Crystal  Symmetry  Case  Functional  Result  experimental value
GeC  P3m1  -  DFT-PBEsol  elastic constant C33 452.0 GPa; elastic constant C44 131.2 GPa; Poisson's ratio (Hill average) 0.178; Vickers hardness (empirical estimate) 23.00 GPa; longitudinal speed of sound in a polycrystal 8.108 km/s; transverse speed of sound in a polycrystal 5.075 km/s  -
calcite-type GaBO₃  -  -  r2SCAN+rVV10  elastic constant C33 302.3 GPa; elastic constant C44 96.70 GPa; Poisson's ratio (Hill average) 0.270; longitudinal speed of sound in a polycrystal 8.705 km/s; transverse speed of sound in a polycrystal 4.887 km/s; elastic Debye temperature 793.2 K  -
Be₃CaO₄  I4̄2m, no. 121  -  r2SCAN+rVV10  elastic constant C33 143.5 GPa; elastic constant C44 93.33 GPa; Poisson's ratio (Hill average) 0.322; longitudinal speed of sound in a polycrystal 8.827 km/s; transverse speed of sound in a polycrystal 4.520 km/s; elastic Debye temperature 735.6 K  -
In2GaP2As  I-4m2  -  DFT (LDA)  elastic constant C33 106.1 GPa; elastic constant C44 46.02 GPa; Poisson's ratio (Hill average) 0.284; Vickers hardness (empirical estimate) 5.457 GPa; longitudinal speed of sound in a polycrystal 4.871 km/s; transverse speed of sound in a polycrystal 2.676 km/s  -
InBNSb  P3m1, no. 156  -  DFT-PBEsol  elastic constant C33 228.5 GPa; elastic constant C44 28.81 GPa; Poisson's ratio (Hill average) 0.297; longitudinal speed of sound in a polycrystal 4.982 km/s; transverse speed of sound in a polycrystal 2.679 km/s; elastic Debye temperature 345.3 K  -
GaB₂As₂Sb  P3m1, no. 156  -  DFT (r2SCAN)  elastic constant C33 236.2 GPa; elastic constant C44 68.22 GPa; Poisson's ratio (Hill average) 0.192; Vickers hardness (empirical estimate) 11.36 GPa; longitudinal speed of sound in a polycrystal 5.982 km/s; transverse speed of sound in a polycrystal 3.692 km/s  -
PbSiGe2  P-4m2  on the lattice of SnSiGe2  DFT (r2SCAN)  elastic constant C33 108.0 GPa; elastic constant C44 43.67 GPa; Poisson's ratio (Hill average) 0.281; longitudinal speed of sound in a polycrystal 4.379 km/s; transverse speed of sound in a polycrystal 2.418 km/s; elastic Debye temperature 275.3 K  -
NbP  P-6m2  -  AM05  elastic constant C33 417.1 GPa; elastic constant C44 202.5 GPa  -
wurtzite InP  P6₃mc, no. 186  -  DFT (r2SCAN)  elastic constant C33 136.7 GPa; elastic constant C44 28.60 GPa; Poisson's ratio (Hill average) 0.285; Vickers hardness (empirical estimate) 5.200 GPa; longitudinal speed of sound in a polycrystal 4.931 km/s; transverse speed of sound in a polycrystal 2.705 km/s  InP (F-43m): longitudinal speed of sound = 4.99 km/s, transverse speed of sound = 3.1 km/s; InP (zinc blende, F-43m): microindentation hardness = 430 kgf/mm², or 4.22 GPa (20 g load, PMT-3 microhardness tester); InP (zincblende, F-43m): Poisson's ratio = 0.369 (single crystal, 300 K, stress and transverse strain within {111} plane, from measured elastic constants, ultrasonic wave velocities)
2H-SiGe  -  -  DFT-PBEsol  elastic constant C33 190.4 GPa; elastic constant C44 45.00 GPa; Poisson's ratio (Hill average) 0.216; Vickers hardness (empirical estimate) 8.578 GPa; longitudinal speed of sound in a polycrystal 6.307 km/s; transverse speed of sound in a polycrystal 3.794 km/s  -
ZrRuC  P6̄2m, no. 189  -  DFT-PBE  elastic constant C33 380.7 GPa; elastic constant C44 135.1 GPa  -
Cd₂SSe  P3m1, no. 156  -  DFT-PBE  elastic constant C33 80.53 GPa; elastic constant C44 13.36 GPa; Poisson's ratio (Hill average) 0.355; longitudinal speed of sound in a polycrystal 3.736 km/s; transverse speed of sound in a polycrystal 1.770 km/s; elastic Debye temperature 195.4 K  -